At the BLYP level, AlTiSb₂ [#115] shows a net magnetic moment μ of 0.2 μB/atom.
According to PBE, GaInYP₃ [#12] has a formation energy per atom of -0.4 eV atom⁻¹.
According to PET-OMat-S (machine-learned potential), NiMoRu₂ [#10] has a formation energy per atom of 0.2 eV atom⁻¹.
According to r2SCAN, silica [#56] ((100) biaxial strain, ε∥ = +3%, ε⊥ = 0) has a me* of 0.51 mₑ. Experimentally, SiO2 (amorphous) has an electron mass of 0.5 m_e (film, tunnelling effective mass, thermally grown thin oxide, Fowler-Nordheim tunnelling).